Calculated properties

Within RPBE on r2SCAN+rVV10 geometries, an isolated Re atom on unsupported graphene with a tetravacancy centred on one C site, its three neighbours also missing (remark: the same calculation in r2SCAN+rVV10 missed its lab check) is found to have an energy at the global minimum site vs. adatom on the pristine sheet of -5.31 eV.